DFT results

According to MACE-MPA-0+D3(BJ) (machine-learned potential), a neutral O vacancy defect (Vac_O) (next to 2 Nb, 3 O and 2 Y) in monoclinic NbYO4 [P2_1, monoclinic] (24 atoms per supercell, pure elements as reference) has a defect formation enthalpy ΔHf of 5.2 eV.
According to DFT-PBE, a neutral O vacancy defect (Vac_O) (4-fold site) in trigonal YLaO3 [P3m1, trigonal] (30 atoms per supercell, pure elements as reference) has a defect formation enthalpy ΔHf of 6.5 eV.
According to DFT-PBEsol, a neutral S interstitial (S_i) in cubic Cr2MnS4 [Fd-3m, cubic] (28 atoms per supercell, pure elements as reference) has a defect formation enthalpy ΔHf of 1.5 eV.
According to MACE-MPA-0 (machine-learned potential), neutral Zr on the Nb site (Zr_Nb) in orthorhombic NbTiZrN3 [Imm2, orthorhombic] (30 atoms per supercell, pure elements as reference) has a defect formation enthalpy ΔHf of -1.4 eV.
According to WC, a neutral B vacancy (site 6 of 6) in B2NP [Cm] (24-atom cell, from the pure elements) (remark: doubtful: it includes the strain energy of another functional's geometry) has a defect formation enthalpy ΔHf of 2.7 eV.
According to PBEsol+D3, a neutral F interstitial in MgHgSeTe [R3m] (28-atom cell, from the pure elements) (remark: doubtful: it includes the strain energy of another functional's geometry) has a defect formation enthalpy ΔHf of -3.7 eV.
At the AM05 level, a neutral Cd vacancy defect (Vac_Cd) (site 1 of 4) in monoclinic ZnCd4Se4Te [Cm, monoclinic] (30 atoms per supercell, pure elements as reference) (remark: doubtful: it includes the strain energy of another functional's geometry) shows a defect formation enthalpy ΔHf of 2.5 eV.
According to SevenNet-0 (machine-learned potential), a neutral Te vacancy defect (Vac_Te) (site 2 of 6) in monoclinic Bi2ScSbTe6 [Cm, monoclinic] (30 atoms per supercell, pure elements as reference) (remark: doubtful: it includes the strain energy of another functional's geometry) has a defect formation enthalpy ΔHf of 1.0 eV.
At the PET-MAD-S 1.6 (machine-learned potential) level, a neutral Ta vacancy defect (Vac_Ta) in hexagonal Nb2TaN3 [P-6m2, hexagonal] (24 atoms per supercell, pure elements as reference) shows a defect formation enthalpy ΔHf of 3.2 eV.
According to DFT (LDA), neutral Cu at an interstitial site (Cu_i) in trigonal Se [P3_121, trigonal] (27 atoms per supercell, pure elements as reference) has a defect formation enthalpy ΔHf of 1.2 eV.
At the PET-OMat-S (machine-learned potential) level, neutral Te on the Se site (Te_Se) (next to 1 Hf and 2 Pt) in a sheet of PtHfSe2Te2 (36 atoms per supercell, pure elements as reference) shows a defect formation enthalpy ΔHf of 0.1 eV.
According to PET-MAD-S 1.6+D3(BJ) (machine-learned potential), a neutral Ge interstitial (Ge_i) in trigonal SnGeSSe3 [P3m1, trigonal] (24 atoms per supercell, pure elements as reference) has a defect formation enthalpy ΔHf of 0.2 eV.
According to DFT-r2SCAN, neutral Te on the Zn site (Te_Zn) in rhombohedral ZnCd3SeTe3 [R3m, rhombohedral] (32 atoms per supercell, pure elements as reference) has a defect formation enthalpy ΔHf of 2.6 eV.
At the DFT-r2SCAN level, neutral Ge on the Si site (Ge_Si) (site 3 of 4) in monoclinic SnGeSi4N8 [Pm, monoclinic] (28 atoms per supercell, pure elements as reference) (remark: doubtful: it includes the strain energy of another functional's geometry) shows a defect formation enthalpy ΔHf of 2.4 eV.
According to PET-OMat-S+D3(BJ) (machine-learned potential), neutral In on the Ga site (In_Ga) in trigonal GaInAs2 [P3m1, trigonal] (36 atoms per supercell, pure elements as reference) has a defect formation enthalpy ΔHf of 0.1 eV.
At the DFT-PBEsol level, a neutral Pt vacancy in orthorhombic PtSi [Pnma] (32-atom cell, Pt-rich) shows a defect formation enthalpy ΔHf of 1.8 eV.
According to DFT (LDA), a neutral C-on-S antisite in Zr2CS MAX phase [P63/mmc] (32-atom cell, from the pure elements) (remark: doubtful: it includes the strain energy of another functional's geometry) has a defect formation enthalpy ΔHf of 4.8 eV.
At the DFT-r2SCAN level, neutral Cd on the Ag site (Cd_Ag) in cubic CdAg2Mg [Fm-3m, cubic] (32 atoms per supercell, pure elements as reference) shows a defect formation enthalpy ΔHf of 0.2 eV.
At the DFT-r2SCAN level, a neutral S vacancy defect (Vac_S) in trigonal Sn2MgSSe2 [P-3m1, trigonal] (24 atoms per supercell, pure elements as reference) shows a defect formation enthalpy ΔHf of 2.2 eV.
According to MACE-MPA-0+D3(BJ) (machine-learned potential), a neutral Te vacancy defect (Vac_Te) (site 1 of 2) in monoclinic Mo4S3Se3Te2 [Pm, monoclinic] (24 atoms per supercell, pure elements as reference) has a defect formation enthalpy ΔHf of 1.7 eV.
According to DFT-r2SCAN, a neutral N interstitial (N_i) in nitratine (NaNO3) (30 atoms per supercell, pure elements as reference) has a defect formation enthalpy ΔHf of 2.4 eV.
According to DFT-PBEsol, neutral Al on the Ni site (Al_Ni) in monoclinic Al2NiCo [P2_1, monoclinic] (32 atoms per supercell, pure elements as reference) has a defect formation enthalpy ΔHf of 0.7 eV.
According to DFT (LDA), neutral Cu at an interstitial site (Cu_i) in hexagonal MoWSe4 [P-6m2, hexagonal] (24 atoms per supercell, pure elements as reference) (remark: doubtful: it includes the strain energy of another functional's geometry) has a defect formation enthalpy ΔHf of 2.3 eV.
According to DFT (LDA), a neutral O vacancy (site 1 of 4) in Hf3ZrO8 [P-4m2] (48-atom cell, from the pure elements) (remark: doubtful: it includes the strain energy of another functional's geometry) has a defect formation enthalpy ΔHf of 6.7 eV.